First-principles data

Formula & Symmetry & Theory & Remark & Result \\
\hline
TiRhAl$_5$ intermetallic & P4/mmm & mBEEF & - & density of states within about 0.2 eV of the Fermi energy 0.353 states/eV per atom \\
barium iridium oxide (BaIrO$_2$) & Cmcm & r2SCAN meta-GGA & - & mean atomic volume 17.2 Å^3/atom \\
Al4 Cd1 Sb4 Te1 & R3m & r2SCAN meta-GGA & - & ΔE$_f$ -0.32 eV per atom \\
cadmium tin oxide (Cd$_2$Sn$_3$O$_8$) & C2/m & DFT (PBEsol) & without LO-TO splitting & highest phonon wavenumber at q = 0 (without LO–TO splitting) 636 1/cm \\